First-principles data

Q: What does ωB97M-V/SMD//B3LYP-D4 give for the intermediate in the aqueous cleavage of the Si-H bond of SiH-H on an edge of a ten-atom cage cut from silicon and capped with H, as on a (100) face (a cluster model of silicon) by HF2⁻ with NH4⁺ (3 further explicit waters, etchant at 1 mol/L, its parts already together, associative path; at this point: adduct)?
A: The Si-H Wiberg bond order (bond to the leaving group) is 0.91, the q_IAO(central Si) is 0.59 e, the IAO partial charge of the leaving hydrogen atom is -0.16 e and the Wiberg bond order (WBO) of the new silicon–fluorine bond is 0.30.

Task: estimate the ωB97M-V/SMD//B3LYP-D4 result for the second transition state in the aqueous oxidation of the Si-H bond of Si(OSiH3)(SiH3)2-H (a cluster model of silicon's native oxide) by H2O2 with F⁻ (3 further explicit waters, etchant at 1 mol/L, its parts already together, multistep oxidation; at this point: H-O forms, Si-H breaks, O-O breaks and H transfer).
Answer: Si-H Wiberg bond order (bond to the leaving group) 0.52, q_IAO(central Si) 0.85 e and IAO partial charge of the leaving hydrogen atom -0.17 e

Task: estimate the ωB97M-V/SMD//B3LYP-D4 result for the first intermediate in the aqueous cleavage of the Si-H bond of Si(SiH3)2(OH)-H (a cluster model of silicon) by OH⁻ with N(CH3)4⁺ (3 further explicit waters, etchant at 1 mol/L, its parts already together, associative path; at this point: adduct).
Answer: Si-H Wiberg bond order (bond to the leaving group) 0.88, q_IAO(central Si) 0.74 e and IAO partial charge of the leaving hydrogen atom -0.18 e

Q: What does ωB97M-V/SMD//B3LYP-D4 give for the first transition state in the aqueous oxidation of the Si-H bond of SiH2(GeH3)-H (a cluster model of SiGe) by H2O2 with HF (3 further explicit waters, etchant at 1 mol/L, its parts already together, multistep oxidation; at this point: Si-O forms and 4 H transfers)?
A: The Si-H Wiberg bond order (bond to the leaving group) is 0.92, the q_IAO(central Si) is 0.57 e, the IAO partial charge of the leaving hydrogen atom is -0.16 e and the Wiberg index for the partially formed Si-O bond is 0.20.

Q: What does ωB97M-V/SMD//B3LYP-D4 give for the first transition state in the aqueous oxidation of the Si-H bond of Si(SiH3)(OH)2-H (a cluster model of silicon) by peracetic acid with HF (3 further explicit waters, etchant at 1 mol/L, its parts already together, multistep oxidation; at this point: Si-O forms and 3 H transfers)?
A: The Si-H Wiberg bond order (bond to the leaving group) is 0.87, the q_IAO(central Si) is 1.19 e, the IAO partial charge of the leaving hydrogen atom is -0.20 e and the Wiberg index for the partially formed Si-O bond is 0.40.

Task: estimate the ωB97M-V/SMD//B3LYP-D4 result for the transition state in the aqueous oxidation of the Si-H bond of SiH2(GeH3)-H (a cluster model of SiGe) by H2O2 with HCl (3 further explicit waters, etchant at 1 mol/L, its parts already together, one-step oxidation; at this point: Si-O forms, H-O forms, Si-H breaks, O-O breaks and H transfer) (remark: probably too high, as this functional overestimates saddles with a long O-O bond).
Answer: Si-H Wiberg bond order (bond to the leaving group) 0.65, q_IAO(central Si) 0.50 e, IAO partial charge of the leaving hydrogen atom -0.03 e and Wiberg index for the partially formed Si-O bond 0.11

Task: estimate the ωB97M-V/SMD//B3LYP-D4 result for the transition state in the aqueous cleavage of the Si-H bond of Si-H on the dimer of a nine-atom cage cut from Si(100) and capped with H (a cluster model of silicon) by acid hydrolysis with H3O⁺ (3 further explicit waters, etchant at 1 mol/L, direct path with no adduct; at this point: Si-O forms, Si-H breaks and H transfer).
Answer: Si-H Wiberg bond order (bond to the leaving group) 0.41, q_IAO(central Si) 0.47 e, IAO partial charge of the leaving hydrogen atom -0.28 e and Wiberg index for the partially formed Si-O bond 0.51